Calculated properties

Formula; System; Functional; Remark; Largest depth attained by Cl along the inward normal from the uppermost host atom (negative above it) [Å]; Closest-approach distance r_min of the projectile to any silicon atom [Å]; Maximum Si recoil energy in the slab [eV]
clean (100) surface of silicon with buckled dimers in a p(2×2) arrangement; one impact of a neutral 25 eV Cl atom, perpendicular impact, aimed 1.79 Å laterally from a surface Si atom at the very top and 0.84 Å from a deeper Si atom 1.4 Å beneath the top, 0 K slab; r2SCAN molecular dynamics; one trajectory, not a mean; 2.06; 1.60; 8.73